{"formula": "GaVO3", "sg": "Cmcm, No. 63", "xc": "r2SCAN+U", "elastic constant (C11) [GPa]": 341, "elastic constant (C12) [GPa]": 184, "elastic constant (C13) [GPa]": 90.0, "elastic constant (C22) [GPa]": 359, "elastic constant (C23) [GPa]": 109, "elastic constant (C33) [GPa]": 384}